PBEsol predicts that trigonal BaCa (P-3m1) has a resistivity ρ at 300 K of 54.7 μΩ cm.

PBEsol predicts that tetragonal Ga2LaY (P4/mmm) has a resistivity ρ at 300 K of 36.3 μΩ cm.

PBEsol predicts that orthorhombic RhV (Cmcm) has a resistivity ρ at 300 K of 55.3 μΩ cm.

r2SCAN gives cubic InSc2Zn (Fm-3m) a resistivity ρ at 300 K of 28.5 μΩ cm.

r2SCAN predicts that rhombohedral AgMgPdY (R3m) (at the lattice parameters of MgLaPdAg) has a resistivity ρ at 300 K of 21.2 μΩ cm.

PBEsol predicts that orthorhombic PdSeTe (Pmn2_1) has a resistivity ρ at 300 K of 58.2 μΩ cm.

PBEsol predicts that hexagonal TiZn2 (P-62m) (remark: doubtful) has a resistivity ρ at 300 K of 46.5 μΩ cm.

PBEsol gives rhombohedral Ta5W2 (R-3m) a resistivity ρ at 300 K of 12.0 μΩ cm.

PBEsol gives trigonal NNbV (P31m) a resistivity ρ at 300 K of 32.2 μΩ cm.

r2SCAN gives YAgNiGe2 (I-4m2) a resistivity ρ at 300 K of 16.9 μΩ cm.

r2SCAN predicts that orthorhombic Al5MoTi2 (Pmm2) has a resistivity ρ at 300 K of 48.2 μΩ cm.

r2SCAN predicts that tetragonal CuV2Zn (P4mm) (at the lattice parameters of V2AuCu) has a resistivity ρ at 300 K of 45.2 μΩ cm.